Simulation summary

crystal & symmetry & system & theory & remark & result \\
\hline
InGaZnO$_4$ in a low-density amorphous state at 5.53 g/cm³ & - & In atom (bonded to 4 O; 2.79 Å from the defect) at an O vacancy (charge +2; the missing O was bonded to 2 In, 1 Ga and 1 Zn; nearest metals Ga at 2.0 Å, Zn at 2.0 Å, In at 2.2 Å, In at 2.7 Å and In at 2.8 Å) & r²SCAN & not checked against measurements; a learned potential made the glass; without the cell's charged background, about 0.2 eV higher per unit of positive charge; with the core hole its sign may differ & In 1s XPS binding energy shift (initial-state approximation) referenced to the mean of all In sites in the defect-free film 0.40 eV; In 1s BE shift (initial state only, same atom, defective minus pristine) 0.26 eV \\
otherwise H-terminated Ge(110) & - & reaction Br* + H* → HBr(g) (recombinative desorption) at two bonded surface atoms (Ge-Br and Ge-H), cell cross-section 1.36 nm² parallel to the surface & HSE06-D3(BJ)//r2SCAN+rVV10 & r2SCAN+rVV10 missed its lab check on barriers & activation energy 2.02 eV; reverse reaction barrier relative to the adsorbed product state 0.07 eV; maximum uphill energy along the full pathway through desorption, from any state to any later one 2.35 eV \\
monoclinic polymorph of ZrO$_2$ (space group P21/c) & - & film constrained in plane to the (111) net of the polar phase, biaxially strained by -1%, in its own energetically favored orientation & r2SCAN+rVV10 & the monoclinic phase is strongly distorted & volume per cation site 35.21 Å³; average in-plane normal stress, (σ$_1$ + σ$_2$)/2, tension positive 0.3 GPa \\
O vacancy near the SiO$_2$/4H-SiC(1-100) interface & - & z = 4.6 Å into a-SiO$_2$ (z = 0 at interface 2), bonding neighbors: 2 Si & r²SCAN & one site in one model; not converged with the cell's size; the same calculation in HSE06 missed its lab check & effective electron correlation energy, U_eff, of the defect in charge state +1 0.57 eV \\
O interstitial in an amorphous Ga-Zn mixed oxide (Ga:Zn = 5:1 by moles of metal) & - & site with a peroxide configuration at q = 0, O–Ga and O–Zn bonds of 1.88 and 2.33 Å on one O and 1.96 and 2.05 Å on the other, respectively & DD-PBE0 & a learned potential made the glass; not checked against measurements, and a related check on crystals missed; a single hole may be bound too weakly; one site in one model & effective U of the defect -0.89 eV \\
bare (111) face of copper & - & reaction [C6H4N3]* + HfCp(NMe2)3 → NMe2* + [C6H4N3]Hf(C5H5)(NMe2)2* (HfCp(NMe2)3 = (cyclopentadienyl)tris(dimethylamido)hafnium) at a full inhibitor layer of benzotriazole (bound by benzotriazole → C6H4N3* + ½ H2; 4.7 per nm²), less one molecule per cell,, supercell area 1.48 nm², p$_{gas}$ = 10 Pa & transition-state theory on r2SCAN+rVV10 & not checked against measurements; a higher saddle may lie on the way; a surface atom is drawn up, over an unknown barrier; from a constrained structure, not a true saddle; with estimated vibrations & log10 of the pre-exponential factor for the reaction from the adsorbed state in s⁻¹ at 250 °C 12.7; log10 k$_{fwd}$ (k$_{fwd}$ in s⁻¹, adsorbed reactant) at 250 °C -10.7 \\
gaseous HfF4(PMe3) & - & name: tetrafluoro(trimethylphosphine)hafnium & ωB97M-V without VV10//ωB97X-D3(BJ) & - & net dipole moment 6.48 D \\
bare (0001) face of ruthenium & - & bis(ethylcyclopentadienyl)ruthenium adsorbed on a full inhibitor layer of N,N-dimethylaniline (bound by PhNMe2 → C8H10N* + ½ H2; 1.9 per nm²), less one molecule per cell,, cell footprint 1.57 nm² & r2SCAN+rVV10 & - & shortest distance from the molecule's C to the surface's Ru 2.76 Å; vertical position of the precursor's Ru atom relative to the topmost non-hydrogen atom of the unperturbed layer, positive above 1.4 Å; net molecular charge in the adsorbed state (Bader partitioning) -0.07 e \\
P2_ad → 2 P_ad on Ir(111) & - & - & r2SCAN+rVV10//rev-vdW-DF2 & not checked against measurements & reaction energy with each species adsorbed separately -1.32 eV \\
the gas-phase reaction Zr(N(CH3)2)4 + cyclo[NHSiH2NHSiH2] → Zr(cyclo[NSiH2NHSiH2])(N(CH3)2)3 + HN(CH3)2 & - & second reactant: a molecular model of a silazane ring of two Si; surface modeled: silicon nitride & PW6B95-D3(BJ)//ωB97X-D3(BJ) & not checked against measurements; a structure keeps a stray imaginary mode & enthalpy of activation at 298 K (singlet pathway, from separated reactants) -7.5 kJ/mol \\
gaseous Ru(NMe2)3 & - & name: tris(dimethylamido)ruthenium & B2GP-PLYP-D3(BJ)//ωB97X-D3(BJ) & not checked against measurements & vertical IE 7.13 eV; adiabatic ionization energy 5.93 eV; vertical electron affinity 0.55 eV; adiabatic electron affinity (EA_a) 0.67 eV; vertical electron detachment energy of the anion 0.63 eV \\
CdS & F-43m & slip by 1/2[1-10] on (111), in the glide set & r²SCAN & - & length of the slip vector, b 4.156 Å \\